B1 MgS, P = 5 GPa by PBEsol → unit-cell edge length a 5.082 Å, ρ_calc 2.853 g/cm3, average nearest-neighbour interatomic distance 2.541 Å, shortest bond length from Mg to its first coordination sphere 2.541 Å, longest Mg–neighbour distance in the first coordination sphere 2.541 Å, ΔV/V_0 -5.484 % [measured: MgS (NaCl, Fm-3m) at ambient pressure: a = 5.19 Å (298 K); MgS (cubic, Fm-3m) at ambient pressure: density = 2.68 g/cm³ (298 K)]